Computed values

Calculations on a (110) slab of Ti<sub>4</sub>Nb<sub>3</sub> (#139) (film thickness 9.2 Å) with HISS yield a vacuum work function of 4.71 eV. With GGA-PBEsol, we obtain for a (10-11)-oriented slab of MgAg<sub>3</sub>Ga<sub>3</sub> (~13 Å thick, indexed on the ordered crystal's axes) a vacuum work function of 4.38 eV. With r²SCAN, we obtain for a (010) slab of VW<sub>2</sub>GeSi<sub>5</sub> (#42) (film thickness 6.8 Å) a vacuum work function of 4.43 eV. Calculations on the (10-11) surface of HfV6Sn6 (P6/mmm) (12.4 Å film) with optB88-vdW yield a vacuum work function of 4.49 eV. With GGA-PBEsol, we obtain for a (100) slab of CoAlGe (#129) (film thickness 11.7 Å) (remark: doubtful: the differences between the cells may be largely numerical noise or rounding) a vacuum work function of 4.76 eV. Calculations on a (110) slab of BaPdCuGa<sub>2</sub> (#129) (film thickness 8.7 Å) with r²SCAN yield a vacuum work function of 3.13 eV. Calculations on a (11-20) slab of AgCu<sub>2</sub> (#164) (film thickness 4.0 Å) with r²SCAN yield a vacuum work function of 4.33 eV. Calculations on a (11-20) film of La2Rh (about 8 Å thick, with Ce for the outermost La) with GGA-PBEsol yield a vacuum work function of 3.14 eV. Calculations on a (001) slab of InSn (#59) (film thickness 20.1 Å) with r²SCAN+SOC (remark: doubtful) yield a vacuum work function of 4.13 eV. Calculations on a (10-10) slab of Ta<sub>2</sub>RuAl<sub>3</sub> (#194) (film thickness 4.4 Å) with GGA-PBEsol yield a vacuum work function of 4.02 eV. Calculations on a (11-20) slab of BaMgCu<sub>2</sub> (#166) (film thickness 9.0 Å) with HSE yield a vacuum work function of 2.85 eV. Calculations on a (100) slab of MgMnGe (#129) (film thickness 5.7 Å) with GGA-PBEsol yield a vacuum work function of 4.12 eV.